| crystal | symmetry | case | theory | remark | result | measured |
|---|---|---|---|---|---|---|
| Lu-substituted polar orthorhombic Hf0.5Zr0.5O2 with Lu on 12.5% of cation sites and 3.12% of the O sites vacant to compensate it | - | mechanically free, single Hf14Zr14Lu4O62 SQS, monodomain, long axis as 1, polarization as 3, sign of P taken from the fluorite reference | r2SCAN+rVV10 | not checked against measurements; functionals disagree widely | piezoelectric coefficient e33 -0.65 C m⁻² | - |
| the gas-phase dissociation Mo(MeCp)(CO)⁺ → Mo(MeCp)⁺ + CO | - | - | ωB97M-V//ωB97X-D3(BJ) | not checked against measurements; far from the other functionals | 0 K dissociation energy 1.47 eV | - |
| hexagonal Ru | P63/mmc, no. 194 | (11-28) surface plane, stepped surface with (0001) terraces, unreconstructed | DFT (PBEsol) | not checked against measurements | WF 4.59 eV | Ru (hcp, P63/mmc): work function = 4.71 eV (298 K) |
| amorphous oxide of In and Zn in the atomic ratio 1:5 | - | O atom (bonded to 1 In and 3 Zn; 3.19 Å from the defect) at an O vacancy holding one H (charge +1; as H on metal; the missing O was bonded to 4 Zn; nearest metals Zn at 1.9 Å, Zn at 2.0 Å, Zn at 2.0 Å, Zn at 2.8 Å and Zn at 3.1 Å) | DFT (r2SCAN) | such values missed their lab check; a learned potential made the glass | ¹⁷O C_Q -1.74 MHz; η (EFG) 0.62 | - |
| isolated neutral Ar–Kr atom pair | - | lowest-energy electronic solution found, vs. two non-interacting atoms | scalar-relativistic ωB97M-V | the same calculation in r2SCAN missed its lab check on noble gases' repulsion below 80 eV | interatomic potential at 0.5 Å 1247.0 eV; interatomic potential at 0.6 Å 711.0 eV; interatomic potential at 0.7 Å 445.5 eV; interatomic potential at 0.8 Å 295.7 eV; interatomic potential at 0.9 Å 201.1 eV; interatomic potential at 1 Å 137.7 eV | - |
| Mo(PhEt)2 adsorbed on Mo(110) precovered with 4.6 NH per nm² | - | 1.75 nm² cell, PhEt: ethylbenzene | rev-vdW-DF2 | this method missed its lab check on clean surfaces | adsorption energy (negative values indicate binding) -1.17 eV; shift in adsorption energy vs. the clean surface (positive if weaker) 1.03 eV | - |
| InGaZnO4 | P2/m | Pt on Ga's site, Ga and Zn ordered in rows, charge +2, spin 1/2, about C1 symmetry, nucleus: O with 1 Pt at 1.85 Å and 2 Zn at 2.10 to 2.13 Å, 1.85 Å from the atom with the most spin | hybrid DFT (HSE06) | - | local p-channel spin population (PAW-sphere projection) 0.155 electrons | - |
| the aqueous cleavage of the Si-H bond of Si(GeH3)2F-H (a cluster model of SiGe) by HF | - | 3 further explicit waters, etchant at 1 mol/L, associative path | ωB97M-V/C-PCM//B3LYP-D4 | this method missed its lab check | ΔG‡ at 25 °C (maximum rise in G from the reactants or any prior minimum) 71.7 kJ/mol; log₁₀(k_TST/s⁻¹) per bond (25 °C, [etchant] = 1 M) 0.2 | - |
| product-side complex on the gas-phase pathway from Si(CH3)3(OCH3) + Si(O)(OSiH3)3 to Si(CH2)(CH3)2(OCH3) + Si(OH)(OSiH3)3 | - | doublet; second reactant: a molecular model of a non-bridging oxygen, which is an Si-O radical; surface modeled: silica | ωB97X-D3(BJ) | - | distance between the C and H atoms whose bond is broken in the reaction 3.81 Å; MBO(C–H) for the bond broken during the reaction 0.00; distance between the O and H atoms that become bonded in the reaction 0.98 Å; Mayer bond order for the oxygen–hydrogen bond established in the course of the reaction 0.90 | - |
| gaseous AsCl2(SMe) | - | name: dichloro(methanethiolato)arsine | CCSD(T)//ωB97X-D3(BJ) | not checked against measurements | vertical IP 9.64 eV; adiabatic IE 9.23 eV; vertical EA 0.13 eV; adiabatic electron affinity EA_ad 1.59 eV; VDE of the anion 3.10 eV | - |
| otherwise adsorbate-free Si(001) 2×1 surface with one C atom in the subsurface directly under the adsorption site | - | reaction Cl* + H* → HCl(g) (recombinative desorption) at neighbouring atoms of two dimers in one row (Si-Cl and Si-H), A = 2.36 nm² per surface cell | transition-state theory on HSE06-D3(BJ)//r2SCAN+rVV10 | r2SCAN+rVV10 missed its lab check on barriers; a bare dimer is flat rather than buckled in some state; a state with two lone dangling bonds may have a lower, spin-polarized form; the products lie above the transition state | log10 of the rate constant in s⁻¹ at 400 °C -6.8; log10 of the rate constant in s⁻¹ at 600 °C -2.2; log10 of the rate constant in s⁻¹ at 800 °C 0.8; log10 of the rate constant in s⁻¹ at 1000 °C 2.8 | - |
| gas-phase dissociative electron attachment e⁻ + AlMe2(acac) → AlMe(acac) + CH3⁻ | - | acac: acetylacetonato | PBE0-D3(BJ)//ωB97X-D3(BJ) | not checked against measurements | thermochemical threshold at 0 K 3.68 eV | - |
| HCHO* → CH2* + O* on Cu(111) | - | - | optB88-vdW//rev-vdW-DF2 | not checked against measurements | surface reaction energy ΔE, each adsorbate in its own cell 0.48 eV | - |
| gaseous SiHCl3 | - | name: trichlorosilane (TCS) | PBE0-D3(BJ)//ωB97X-D3(BJ) | - | vertical IP 11.45 eV; adiabatic IE 11.13 eV | - |
| isolated neutral Cl–Xe atom pair | - | lowest electronic state found, interaction energy divided by the bare nuclear Coulomb repulsion | scalar-relativistic r2SCAN | not checked against measurements | screening function at an interatomic distance of 0.25 Å 0.180; screening function at an interatomic distance of 0.3 Å 0.143; screening function at an interatomic distance of 0.35 Å 0.113; screening function at an interatomic distance of 0.4 Å 0.0905; screening function at an interatomic distance of 0.45 Å 0.0742; screening function at an interatomic distance of 0.5 Å 0.0620 | - |
| gaseous Zn(tBu) | - | name: (tert-butyl)zinc | binary-encounter-Bethe (BEB) theory on Hartree-Fock orbitals with an ωB97M-V threshold | not checked against measurements | peak electron-impact total ionization cross section (TICS) 14.2 Å²; electron impact energy at maximum σ_ion 72 eV | - |
| gas-phase reaction Si(CH3)3(OCH3) + Si(OH)(NH2)3 → Si(CH3)3(OSi(NH2)3) + CH3OH | - | second reactant: a molecular model of a silanol on nitride; surface modeled: silicon nitride | ωB97M-V//ωB97X-D3(BJ) | - | Eckart tunneling correction factor for the highest transition state at 100 °C 1.1; Eckart tunneling correction factor for the highest transition state at 200 °C 1.1; Eckart tunneling correction factor for the highest transition state at 300 °C 1; Eckart tunneling correction factor for the highest transition state at 400 °C 1 | - |
| H_i in a-In-Ga-Zn-O (In:Ga:Zn = 2:3:1) | - | S2 (174-atom structural model) | HSE06 (relaxed in HSE06) + transition-state theory with r2SCAN prefactors | a learned potential made the glass; the activation energy is too high, to judge by measurements | activation energy E_a for diffusion of the defect with charge +1 between 100 and 400 °C 1.54 eV; log10 of the pre-exponential factor of the diffusion coefficient in cm²/s, q = +1, from 100 to 400 °C -1.4 | - |
| isolated neutral Ga–Sr atom pair | - | lowest-energy spin-unrestricted solution found | scalar-relativistic MP2 | unlike r2SCAN's | net number of unpaired electrons at 0.8 Å 1 | - |
| the gas-phase dissociative ionization e⁻ + SOF4 → SF4⁺ + O + 2 e⁻ | - | - | B2GP-PLYP-D3(BJ)//ωB97X-D3(BJ) | not checked against measurements | thermochemical threshold at 0 K 15.28 eV | - |
| beta-Si3N4 | P63/m | Ge on N's site, charge +2, spin 1/2, on the N site with 3 Si at a mean 1.73 Å, about C1 symmetry, nucleus: Si with 3 N at 1.69 to 1.72 Å and 1 Ge at 2.23 Å, 2.23 Å from the atom with the most spin | PBEsol on HSE06 geometries | this charge is never the stable one | spin density integrated over the atom's Voronoi cell 0.028 electrons | - |
| the gas-phase reaction Al(CH3)BrCl → AlBr + CH3Cl | - | - | RPBE//PBE0-D3(BJ) | not checked against measurements | enthalpy of reaction at 298 K 258.6 kJ/mol | - |
| Ge DB with Ge_2O backbonding near the HfO2/Ge(001) interface | - | 0.4 Å into the Ge from interface 2, the lower (001) face of Ge against HfO2, total charge +1, reaction: Ge-H + H on an anion → bare Ge + H2 | hybrid DFT (HSE06) | one path at one site in one model; the bonds that change differ from those named; may include a change elsewhere in the stack; not checked against measurements | initial-state energy relative to the isolated neutral dangling bond, gas-phase H2 and a hole at the Ge valence-band maximum -2.16 eV; relative energy of the transition state (zero: isolated neutral dangling bond + gaseous H2 + hole at the top of the Ge valence band) 0.15 eV | - |
| single-atom F adsorbate on the mixed Al+Rh termination of RhAl(110) | - | - | optB88-vdW//rev-vdW-DF2 | the same calculation in rev-vdW-DF2 missed its lab check on binding energies | harmonic Gibbs free energy of adsorption at 10 Pa and 200 °C -3.81 eV; harmonic Gibbs free energy of adsorption at 10 Pa and 300 °C -3.61 eV; harmonic Gibbs free energy of adsorption at 10 Pa and 400 °C -3.42 eV | - |
| gas-phase dissociative ionization e⁻ + WCl5(NEtMe) → WCl5⁺ + NEtMe + 2 e⁻ | - | - | B2GP-PLYP-D3(BJ)//ωB97X-D3(BJ) | not checked against measurements | thermochemical threshold at 0 K 10.97 eV | - |
| initially bare TiN(111), ending in Ti, after replacing 6.5 N per nm² by 3 Cl each | - | surface area of 0.93 nm² per cell | r2SCAN+rVV10 | a rebuilt layer, which a real surface needn't reach; r2SCAN+rVV10's magnetism here may be an artefact; the slab may be too thin | N_broken (back bonds, per cell) 14 | - |
| wurtzite OZn | P63mc, no. 186 | beryllium-on-zinc substitution, neutral, defect concentration 1 × 10²⁰ cm⁻³ | HSE06 (partly with r2SCAN force constants) + T-matrix and Boltzmann transport | the same calculation in r2SCAN missed its lab check | lattice thermal conductivity perpendicular to the c axis at room temperature 43.7 W m-1 K-1; lattice contribution to the thermal conductivity in the c direction at room temperature 45.5 W m-1 K-1 | - |
| cubic CoSi2 | Fm-3m, no. 225 | fluorite phase, relaxed tensile test along [100], constant confining pressure of 4 GPa, σ and ε referenced to the hydrostatically compressed crystal | RPBE | past the first instability in r2SCAN | true tensile stress σ at ε = 60% 39.0 GPa; true tensile stress σ at ε = 62.5% 39.0 GPa; true tensile stress σ at ε = 65% 38.8 GPa; true tensile stress σ at ε = 67.5% 38.5 GPa; true tensile stress σ at ε = 70% 38.2 GPa | - |
| cubic RuSi | Pm-3m, no. 221 | decohesion between adjacent (100) planes, fracture surfaces ending in Ru and Si layers respectively, originally 1.46 Å apart | PBEsol on rescaled r2SCAN geometries | not checked against measurements; may be of another magnetic state | ideal work of separation to form two surfaces relaxed with (1×1) periodicity 6.49 J/m²; ideal work of separation W_sep to create two unrelaxed surfaces 7.02 J/m²; σ_max of the rigid traction–separation curve (estimated at the r²SCAN peak position) 43.1 GPa | - |
| β-ZrF4(100) slab | - | reaction ZrCl* + 3 F* → Zr vacancy + ZrF3Cl(g) at a top Zr atom (originally bonded to 6 F), surface area of 1.54 nm² per cell | r2SCAN+rVV10 | not checked against measurements | ΔE_des of the etch product 3.39 eV | - |
| N2O adsorbed on the α-quartz SiO2 (0001) surface (9.7 geminal silanols nm⁻²) | - | undissociated, 0.70 molecules/nm² | rev-vdW-DF2//r2SCAN+rVV10 | the same calculation in r2SCAN+rVV10 missed its lab check | E_ads (negative for stable adsorption) -0.17 eV | - |
| zinc-blende Ge0.5Si0.5 | - | manganese-on-silicon substitution, ordered host lattice, charge-neutral defect, N↑ − N↓ = 3 | PBEsol (partly with r2SCAN force constants) + T-matrix and Boltzmann transport | the same calculation in r2SCAN missed its lab check; leaves out scattering by the defect's spin or reorientation; rough, as it's largely extrapolated to long waves; rough, as its electronic state depends on the k-points; the real, disordered material conducts heat much less well | lattice part of the thermal conductivity at room temperature with 1 × 10²¹ defects per cm³ 7.68 W m-1 K-1 | - |